Computed values

Formula; Space group; Functional; Bulk modulus [GPa]
tetragonal CaHfH4; No. 141; DFT-r2SCAN; 92
rock-salt PaC; -; DFT-r2SCAN; 180
orthorhombic KNaS; No. 62; DFT-r2SCAN; 27
cubic RaGe2Te3Se2; No. 227; r2SCAN+rVV10; 27
monoclinic NiPtO3; No. 12; r2SCAN+U; 121
tetragonal La2YSi6N11; No. 100; DFT-r2SCAN; 156
NaAuS; Ccc2; DFT-PBEsol; 30
cubic NiGa2; No. 225; DFT-PBEsol; 122